According to r²SCAN+rVV10, tBuCOOH adsorbed on β-Si3N4(0001) with 6.0 NH2 and 6.0 NH per nm² (coverage 0.67 per nm², intact) (remark: not checked against measurements) has an E_ads (negative for stable adsorption) of -0.88 eV.
At the ωB97X-D3(BJ) level, gaseous GaCl(NH2)2 (name: diamidochlorogallium) shows a R_Ga–Cl of 2.142 Å, a centre-to-ligand Ga–N distance of 1.806 Å, an angle Cl-Ga-N of 117 degrees and a θ(N–Ga–N) of 126 degrees.
At the HSE06 level, an added F atom (bonded to 1 Ga at 1.91 Å and 1 Zn at 2.09 Å with an angle of 115°; 2.3 Å into the amorphous InGaZnO4 from the interface) at an O vacancy with added F (charge +1; 2.3 Å into the amorphous InGaZnO4 from the interface) in a stack of a-Al₂O₃ on a-InGaZnO₄ (remark: one small model of the interface) shows a q_IAO(F) in the ground state of -0.58 e.
According to HSE06//r²SCAN+rVV10, initially bare bixbyite In2O3(111), after replacing 1.7 O per nm² by S (1.78 nm² cell) has a shift of the vacuum level from the unmodified surface, relative to the potential deep in the slab of 0.34 eV.